First-principles data

a near-interface V_Si in the Hf<sub>0.5</sub>Zr<sub>0.5</sub>O<sub>2</sub>/SiO<sub>2</sub>/Si(001) gate stack (1.7 Å into the Si from interface 1, the upper (001) face of Si against SiO2, at a site bonded to 4 Si) was studied in DFT-r2SCAN (remark: one site in one model; one charge is only metastable; a nearby site is lower; a lower state of another sort isn't counted; includes a wider rearrangement of the stack; not converged with the cell's size; the same calculation in HSE06 missed its lab check), where its transition level above valence band of Si (0/-2) equals 1.12 eV and its transition level above valence band of Si (-1/-2) equals 1.20 eV.
Within HISS, an O vacancy near the interface of SiO2 on Si(001) (0.3 Å into the Si from interface 1) (remark: one site in one model; one charge is only metastable; includes a wider rearrangement of the stack; its rebonding leaves an atom further out short of a bond; the same calculation in HSE06 missed its lab check) is found to have a transition level above valence band of Si (+2/0) of -1.30 eV.
Within HISS, an O vacancy near the interface of HfO2/SiO2 on Si(001) (model 2) (2.8 Å into the amorphous SiO2 from interface 3, the second interface of SiO2 with HfO2, at a site bonded to 2 Si) (remark: one site in one model; a metastable level in HSE06; the carrier is trapped on other atoms nearby; its rebonding leaves an atom further out short of a bond; the defect moves or rebonds away from this site; not converged with the cell's size; the same calculation in HSE06 missed its lab check) is found to have a transition level above valence band of Si (+2/+1) of 0.73 eV.
Within TASK, V_Si near the Si<sub>3</sub>N<sub>4</sub>/Si(001) interface (9.3 Å into the Si from interface 1, at a site bonded to 4 Si) (remark: one site in one model; a nearby site is lower; a lower state of another sort isn't counted; the defect moves or rebonds away from this site; the same calculation in HSE06 missed its lab check) is found to have a transition level above valence band of Si (0/-1) of 0.41 eV.